Calculated properties

Within r²SCAN+rVV10, C11H9F2N3O2 (space group P21) is found to have an energy separation between the two highest valence bands of 0.00 eV.
Li4SrCaSi2O8 (space group Pbcm) was studied in r2SCAN, where its energy separation between the two highest valence bands equals 0.00 eV.
Within r2SCAN, VRuAs (space group F-43m) is found to have an energy separation between the two highest valence bands of 0.00 eV.
Within r2SCAN, MgZrO3 (space group R-3) is found to have an energy separation between the two highest valence bands of 0.01 eV.
Within r²SCAN+rVV10, Na3Bi (space group Fm-3m) is found to have an energy separation between the two highest valence bands of 0.00 eV.
Li3 Na1 Se6 Th2 (space group C2/m) was studied in r2SCAN, where its energy separation between the two highest valence bands equals 0.39 eV.
Within r2SCAN, Ba1 O4 Rb2 Th1 (space group P2/m) is found to have an energy separation between the two highest valence bands of 0.17 eV.
C12H17NO4 (space group P-1) was studied in r²SCAN+rVV10, where its energy separation between the two highest valence bands equals 0.02 eV.
Br6 Ca1 Cs1 Y1 (space group P-31c) was studied in r²SCAN+rVV10, where its energy separation between the two highest valence bands equals 0.00 eV.
Within r²SCAN+rVV10, Ce1 Pb1 Se4 Tl2 (space group P2/m) is found to have an energy separation between the two highest valence bands of 0.74 eV.
Ba1 La1 Li1 Se3 (space group Cmcm) was studied in r²SCAN+rVV10, where its energy separation between the two highest valence bands equals 0.00 eV.
Within r²SCAN+rVV10, Cl2 H1 N1 O4 S2 (space group P21/c) is found to have an energy separation between the two highest valence bands of 0.00 eV.
Ac1 H5 Mg1 (space group Cmcm) was studied in r2SCAN, where its energy separation between the two highest valence bands equals 0.10 eV.
Within r2SCAN, Al2 Li2 N8 O1 Sr4 Ta2 (space group P21/c) is found to have an energy separation between the two highest valence bands of 0.09 eV.
Within r2SCAN, Ga1 O6 Rh1 Sr3 (space group R-3c) is found to have an energy separation between the two highest valence bands of 0.00 eV.
Within r2SCAN, CaZrTi2O7 (space group C2/c) is found to have an energy separation between the two highest valence bands of 0.00 eV.
Within r2SCAN, Hf1 In3 Na3 S8 (space group R-3m) is found to have an energy separation between the two highest valence bands of 0.00 eV.
Within r²SCAN+rVV10, Fr1 Li1 Mg1 Te2 (space group I-4m2) is found to have an energy separation between the two highest valence bands of 0.00 eV.
Ag2 F11 La1 (space group Ibam) was studied in r2SCAN, where its energy separation between the two highest valence bands equals 0.05 eV.
Within r²SCAN+rVV10, O2 S1 (space group Aea2) is found to have an energy separation between the two highest valence bands of 0.12 eV.
Within r²SCAN+rVV10, Cu1 Mg1 Sc1 Te3 (space group P21/m) is found to have an energy separation between the two highest valence bands of 0.08 eV.
ZnGa2TeSe3 (space group P1) was studied in r²SCAN+rVV10, where its energy separation between the two highest valence bands equals 0.15 eV.
As1 P2 Sr2 Zn2 (space group C2/m) was studied in r2SCAN, where its energy separation between the two highest valence bands equals 0.60 eV.
Within r2SCAN, B5 H3 O11 Sr2 (space group C2) is found to have an energy separation between the two highest valence bands of 0.03 eV.